First-principles data

At the r²SCAN level, Bi$_{2}$Cu$_{3}$La$_{3}$Sb$_{2}$ (space group I2$_{1}$3) shows a rigidity modulus of 46 GPa and a tensile modulus of 114 GPa.
According to r2SCAN+U, infinite-layer LaNiO$_{2}$ has a rigidity modulus of 72 GPa and a tensile modulus of 187 GPa.
According to r²SCAN, C$_{12}$Ta$_{5}$Ti$_{10}$ (space group P31m) has a rigidity modulus of 180 GPa and a tensile modulus of 436 GPa.
At the r2SCAN+rVV10 level, NF$_{3}$·3HF (space group R$\bar{3}$) shows a rigidity modulus of 5 GPa and a tensile modulus of 12 GPa.
At the r²SCAN level, Cs$_{4}$Ga$_{2}$SnTe$_{8}$Zn (space group P2) shows a rigidity modulus of 5 GPa and a tensile modulus of 14 GPa.
According to r2SCAN+U, AlCo$_{2}$Cu$_{3}$O$_{6}$ (space group C2/m) has a rigidity modulus of 78 GPa and a tensile modulus of 206 GPa.
According to r²SCAN, Hf2Nb3Cu2 (space group Cmmm) has a rigidity modulus of 48 GPa and a tensile modulus of 129 GPa.
At the r2SCAN+U+rVV10 level, VSiF8 (space group Pmna) shows a rigidity modulus of 20 GPa and a tensile modulus of 50 GPa.
At the r²SCAN level, AlCuSTe (space group Cc) shows a rigidity modulus of 32 GPa and a tensile modulus of 84 GPa.
According to r²SCAN, GeSe$_{6}$Si$_{4}$ (space group F$\bar{4}$3m) has a rigidity modulus of 26 GPa and a tensile modulus of 63 GPa.
According to r²SCAN, As$_{3}$In$_{2}$IrSr$_{2}$ (space group P$\bar{6}$m2) has a rigidity modulus of 32 GPa and a tensile modulus of 82 GPa.
According to r²SCAN, Be$_{9}$N$_{2}$O$_{6}$ (space group P6$_{3}$/mmc) has a rigidity modulus of 171 GPa and a tensile modulus of 409 GPa.
According to r²SCAN, Ga$_{2}$MgN$_{4}$Si (space group Pmn2$_{1}$) has a rigidity modulus of 113 GPa and a tensile modulus of 283 GPa.
According to PBEsol, Ca2YC6 (space group I4/mmm) has a rigidity modulus of 33 GPa and a tensile modulus of 88 GPa.
According to r²SCAN, Hf7C5Cl4 (space group P-3m1) has a rigidity modulus of 39 GPa and a tensile modulus of 96 GPa.
According to r²SCAN, B$_{4}$MgN$_{2}$Sc$_{2}$Ti (space group R$\bar{3}$m) has a rigidity modulus of 169 GPa and a tensile modulus of 393 GPa.
According to r2SCAN+rVV10, cuprous selenide (space group P$\bar{1}$) has a rigidity modulus of 14 GPa and a tensile modulus of 40 GPa.
At the PBEsol level, Ni3GaAlGe (space group P-6m2) shows a rigidity modulus of 76 GPa and a tensile modulus of 197 GPa.
At the r²SCAN level, GaLiPd$_{2}$ (space group P6$_{3}$/mmc) shows a rigidity modulus of 26 GPa and a tensile modulus of 70 GPa.
According to r2SCAN+U, AlB$_{2}$O$_{6}$Ti (space group R$\bar{3}$) has a rigidity modulus of 108 GPa and a tensile modulus of 277 GPa.
According to r²SCAN, B$_{4}$CoMn$_{3}$ (space group Imm2) has a rigidity modulus of 181 GPa and a tensile modulus of 438 GPa.
At the r2SCAN+rVV10 level, N$_{2}$NaSn$_{2}$ (space group R$\bar{3}$m) shows a rigidity modulus of 57 GPa and a tensile modulus of 141 GPa.
According to r²SCAN, WC-type tantalum mononitride has a rigidity modulus of 258 GPa and a tensile modulus of 625 GPa. In experiments on TaN (hcp), the Young's modulus is 575.6 GPa.
At the r²SCAN level, Cu$_{3}$P$_{7}$Sn (space group P2$_{1}$/m) shows a rigidity modulus of 53 GPa and a tensile modulus of 123 GPa.